cubic SrCl$_{2}$ by DFT-r2SCAN -> ρ 3.08 g/cc, decomposition energy ΔE$_{d}$ (compound minus competing phases) -270 meV/atom, cohesive energy of the solid 4.32 eV/atom [experiment: density = 3.052 g/cm³ (fluorite, 300 K, X-ray density), cohesive energy = 295.2 kcal/mol]
Au5SbS4 in P1 by r2SCAN+rVV10 -> magnetization M 0.00 Bohr magnetons per atom
rhombohedral Rb$_{4}$Al$_{4}$Si$_{19}$ in R3c by an optimally tuned hybrid with spin-orbit coupling -> computed energy band gap 1.14 eV
orthorhombic Mg$_{2}$NbN$_{3}$ in Cmme by DFT-r2SCAN -> ρ 3.92 g/cc, decomposition energy ΔE$_{d}$ (compound minus competing phases) 58 meV/atom, cohesive energy of the solid 5.22 eV/atom
PtSi2O6 in P-1 by DFT-r2SCAN -> volume 13.6 Å³/atom
M-YNbO$_{4}$, gap: HSE06, wavelength: 589, thickness: 500 by r2SCAN with independent particles and HSE06's gap, at long wavelengths -> long-wavelength refractive index (IPA) 2.09, long-wavelength birefringence in the independent-particle approximation 0.108
Ni8ZnSi2 in Immm by DFT-r2SCAN -> formation energy -0.32 eV/atom
monoclinic BiGaO$_{3}$ in P2$_{1}$/m by DFT-r2SCAN -> formation energy -1.63 eV/atom